Q: What does MS-B86bl give for the tin nitride Sn4N5 (C2/m)?
A: The DOS near E_F (about ±0.2 eV) is 0.189 states/eV per atom.

Q: What does r²SCAN+D3(BJ) give for Nb7Mo intermetallic (P4/mmm) (+1.5% biaxial strain parallel to (110), zero out-of-plane strain)?
A: The DOS near E_F (about ±0.2 eV) is 1.288 states/eV per atom and the mean in-plane normal stress in the tension-positive convention is 5.570 GPa.

Q: What does DFT-r2SCAN give for Ta5Cr4 (I4/mmm) (-2% biaxial strain in the (110) plane)?
A: The DOS near E_F (about ±0.2 eV) is 0.770 states/eV per atom and the mean in-plane normal stress in the tension-positive convention is -6.705 GPa.

Q: What does HSE12s give for Co8Pt intermetallic (I4/mmm) (lattice parameters set to Co8Ni values) (remark: doubtful: it relaxed to a cell whose proportions differ from the given one's by over 8%)?
A: The DOS near E_F (about ±0.2 eV) is 0.239 states/eV per atom, the spin polarization near E_F is -20.36 % and the largest atomic spin magnetic moment is 2.354 μ_B.

Q: What does optB88-vdW give for NiAgIr3 (Cm)?
A: The DOS near E_F (about ±0.2 eV) is 1.238 states/eV per atom.

Q: What does r²SCAN+rVV10 give for Ta2Au intermetallic (C2/m)?
A: The DOS near E_F (about ±0.2 eV) is 0.761 states/eV per atom.

Task: estimate the DFT-PBEsol result for Hf2FeCo6 intermetallic (C2/m) (+3% biaxial strain parallel to (010), zero out-of-plane strain).
Answer: DOS near E_F (about ±0.2 eV) 1.407 states/eV per atom, spin polarization near E_F -53.73 %, largest atomic spin magnetic moment 2.080 μ_B and mean in-plane normal stress in the tension-positive convention 11.90 GPa

Q: What does DFT (LDA) give for Y3Sc3C2 (C2/m) (C2/m order with 50% unlike pairs)?
A: The DOS near E_F (about ±0.2 eV) is 1.274 states/eV per atom.

Task: estimate the DFT-r2SCAN result for AuZn5Ga4 (R-3m).
Answer: DOS near E_F (about ±0.2 eV) 0.287 states/eV per atom

Q: What does DFT-PBEsol give for the barium rhodium germanide BaRh2Ge2 (I4/mmm)?
A: The DOS near E_F (about ±0.2 eV) is 0.287 states/eV per atom.

Task: estimate the DFT-PBEsol result for Pd3Pb4 intermetallic (R-3m) (lattice parameters set to Pd3Sn4 values).
Answer: DOS near E_F (about ±0.2 eV) 0.376 states/eV per atom

Task: estimate the DFT-r2SCAN result for CaCu2Ga intermetallic (R-3m).
Answer: DOS near E_F (about ±0.2 eV) 0.391 states/eV per atom, Fermi-surface average of v_F 7.649 10⁵ m/s, isotropic shear modulus μ (Hill approximation) 33.22 GPa, Young's modulus (Voigt–Reuss–Hill average) 84.86 GPa, elastic constant C11 168.8 GPa and elastic constant C12 56.93 GPa

Q: What does TPSS give for 1T-NbS2 (P-3m1) ([11-20] axis strained uniaxially by +2%)?
A: The DOS near E_F (about ±0.2 eV) is 0.625 states/eV per atom and the Fermi-surface average of v_F is 4.369 10⁵ m/s.

Q: What does DFT (LDA) give for Hf3TiAu6 intermetallic (Amm2)?
A: The DOS near E_F (about ±0.2 eV) is 0.861 states/eV per atom and the largest atomic spin magnetic moment is 0.000 μ_B.

Task: estimate the MS1 result for the hafnium cobalt nickel silicide Hf2Co3NiSi4 (C222).
Answer: DOS near E_F (about ±0.2 eV) 0.564 states/eV per atom

Task: estimate the WC result for Lu6TeSSe (Cm).
Answer: DOS near E_F (about ±0.2 eV) 0.730 states/eV per atom